Calculated properties

## trimanganese silicide (P6$_{3}$/mmc, No. 194), moments aligned in the same direction
DFT-LDA results
magnetic moment per atom: 0.5 Bohr magnetons per atom

## titanium monoxide (P-62m, No. 189), biaxial ε$_{∥}$ = -0.75%, (0001) plane
AM05 results
calculated E$_{gap}$: 0.0 eV

## Y$_{2}$Hg$_{2}$In (P4/mbm, No. 127), biaxial ε$_{∥}$ = -1.5%, (100) plane
r2SCAN meta-GGA results
D(E) averaged from about 0.2 eV below to about 0.2 eV above E$_{F}$: 0.590 states/eV per atom
E$_{strain}$: 3.467 meV atom⁻¹
average in-plane normal stress (+ tensile, − compressive): -1.474 GPa

## KTiSe$_{2}$ (C2/c, No. 15)
HSE06 hybrid DFT results
magnetic moment per atom: 0.2 Bohr magnetons per atom